Calculated properties

reaction Cu(P(CH3)3)(acac)* → Cu(P(CH3)3)* + acac* on Al-terminated θ-CuAl2(001), acac: acetylacetonate by harmonic transition-state theory on r2SCAN+rVV10//rev-vdW-DF2 (remark: the same calculation in rev-vdW-DF2 missed its lab check on barriers; a bond is so stretched that an adsorbate may be little more than its pieces; the barrier may be too low, as DFT didn't follow the whole path) → log10 k_fwd (s⁻¹) at 200 °C 10.6, log10 k_fwd (s⁻¹) at 300 °C 10.9, log10 k_fwd (s⁻¹) at 400 °C 11.2
clean RuAl(110), C atom (in C4H9S; bonded to 3 H and C) of reacted BuSH (split into C4H9S (on Ru) and H (on Ru)), at a coverage of 1.00/nm² by PBEsol ΔSCF on r2SCAN+rVV10 geometries (remark: not checked against measurements; other products may be lower) → core-level C 1s binding-energy shift (relative to C bonded to 3 H and C in gaseous BuSH, after adding the adsorbate-free surface's work function) -1.29 eV